* m-hafnium dioxide, pair made of H in an interstitial position and a N atom occupying an O lattice site, 4-coordinate O site, mean O–Hf bond length 2.20 Å, spin-only moments 1 μB (charge -1) and 0 μB (charge -2), charge -1 in a higher-lying local minimum: DD-r2SCAN (remark: one charge is never the lowest (negative U); the pair isn't bound at some charges) generalized coordinate change ΔQ, charge states -1/-2 3.66 amu^½ Å, maximum atomic displacement between charge states -1 and -2 0.55 Å
* AlSc [Pm-3m], Sc–vacancy pair on the Al sublattice: PBEsol (remark: the same calculation in r2SCAN missed its lab check on diffusion in compounds) Em 1.69 eV, diffusion activation energy Q, E_f + Em, stoichiometric composition at 300 °C 3.75 eV, migration barrier relative to the lowest metastable state along the path 1.64 eV
* polar orthorhombic (Pca21) HfO2 with Ti on 6.25% of the cation sites, clamped to the polar phase's (111) plane at +3% biaxial strain, in its own lowest orientation, one quasi-random Hf30Ti2O64 cell: HSE06 on r2SCAN+rVV10 geometries (remark: not checked against measurements) calculated bandgap energy (counting any defect levels) 4.71 eV
* diamond cubic elemental silicon [Fd-3m], Pt at a substitutional site, total magnetization (μB): 0 for q = +2, 1 for q = +1: r2SCAN (remark: one charge would lose its carrier to a band; from an extrapolated curve; such barriers missed their lab check, and real ones can be far lower) classical activation energy for hole capture at charge +1, from the CC diagram 0.11 eV
* amorphous form of Ga2O3, Ga atom (with a share of the trapped electrons; neighbours O at 1.92, 1.98, 2.00 and 2.05 Å; nearest metal Ga at 2.63 Å; 1.58 Å from the defect) at an O vacancy (charge 0; the missing O was bonded to 3 Ga; nearest metals Ga at 1.5 Å, Ga at 1.6 Å, Ga at 2.5 Å, Ga at 3.3 Å and Ga at 3.3 Å): r2SCAN (remark: a learned potential made the glass) number of s electrons gained within the atom's sphere on introducing the defect 0.07
* amorphous SiO2 with 4.1×10¹⁴ OH/cm², reaction O-[C8H11O2Si]* + MoO2Cl2 → O-MoOCl2(O[C8H11O2Si])* at a full inhibitor layer of trimethoxy(phenyl)silane (bound by SiPh(OMe)3 + H* → SiC8H11O2* + CH4O; 2.1 per nm²), in-plane cell area 1.45 nm², pressure of the gas 10 Pa: transition-state theory on optB88-vdW//r2SCAN+rVV10 (remark: not checked against measurements; one patch of a glass that a learned potential made; the product can fall back, so it assumes a further step that takes 1 s; the slab has a lower form; with estimated vibrations) lg(r_net / s⁻¹) per site, competing pathways excluded, T = 250 °C -7.2, lg(r_net / s⁻¹) per site, competing pathways excluded, T = 400 °C -8.0, lg(r_net / s⁻¹) per site, competing pathways excluded, T = 550 °C -9.1
* •Si≡O_3 centre near the polar-face 4H-SiC/SiO2 interface, 4.6 Å into the amorphous SiO2 from interface 1, the Si face, (0001), of 4H-SiC against SiO2, total charge 0, reaction: Si• + NH3 → Si-NH2 + H: LC-ωPBE + transition-state theory with a kT/h prefactor (remark: one path at one site in one model; the bonds that change differ from those named; not checked against measurements) decadic logarithm of the ZPVE-corrected rate constant of the reverse reaction in s⁻¹ at 125 °C 2.4, decadic logarithm of the ZPVE-corrected rate constant of the reverse reaction in s⁻¹ at 400 °C 6.9
* single Zr atom on freestanding 1H-phase TaS2 monolayer with two S vacancies on opposite faces at nearest sites, transition-state structure for through-plane migration across the sheet: rev-vdW-DF2 sheet deformation energy 3.23 eV
* BHBr* dissociation to BBr* + H* at the (321) surface of molybdenum: RPBE//rev-vdW-DF2 (remark: the barrier may be too low, as DFT didn't follow the whole path) activation energy from the adsorbed reactant 0.27 eV
* t-Hf0.5Zr0.5O2 (112) slab in vacuum (P42/nmc, 8 cation layers), 3 NH3 adsorbed on each side of the slab per 37 Å² cell, Hf and Zr on alternating planes, indexed to a 3.6 × 3.6 × 5.2 Å bulk cell: r2SCAN on r2SCAN+rVV10 geometries (remark: not checked against measurements) total energy of the corresponding bulk phase relative to the bulk m-phase (P21/c) 114.1 meV per cation
* reduced-density amorphous InGaZnO4 (ρ = 5.53 g cm⁻³), Ga atom (bonded to 4 O; 3.05 Å from the defect) at an O vacancy (charge +2; the missing O was bonded to 2 In and 1 Ga; nearest metals In at 2.4 Å, In at 2.5 Å, Ga at 2.9 Å, Ga at 3.0 Å and Zn at 3.1 Å): r2SCAN (remark: not checked against measurements; a learned potential made the glass; without the cell's charged background, about 0.2 eV higher per unit of positive charge; with the core hole its sign may differ) Ga 1s binding energy shift without final-state effects, relative to the Ga average in the defect-free film -0.01 eV, initial-state Ga 1s core-level binding energy shift relative to the same atom in the defect-free structure 0.04 eV
* CuAl2 [I4/mcm], Sb on Cu's site: PBEsol + defect scattering theory (remark: not checked against measurements) average residual resistivity per at.% over crystal directions, dilute limit 3.88 μΩ cm per at.%